First-principles data

Task: estimate the r2SCAN result for LaPtAl4Ge2 (space group R-3m).
Answer: wavelength of the reflectance dip 400 nm and reflectance at the dip minimum 41 %

Q: What does r2SCAN give for Cu2Ge (space group P4/nmm)?
A: The bare intraband plasma frequency ħω_p is 8.19 eV, the minimum unscreened plasma energy over polarizations is 7.29 eV, the ħω of the lowest plasmon is 16.71 eV, the quasi-static Q_LSPR (−ε1/ε2) at 633 nm is 1.7, the solar-weighted absorptance of an optically thick sample is 24 % and the daylight transmittance of a 10 nm film is 41 %.

Task: estimate the r2SCAN+rVV10 result for MnSeAt (space group Pmmn).
Answer: magnetization M 1.3 μB/atom

Task: estimate the r2SCAN result for Zr3Ir2PdIn2Al (space group Amm2).
Answer: worst-axis ρ0λ 98.6 ×10⁻¹⁶ Ω m²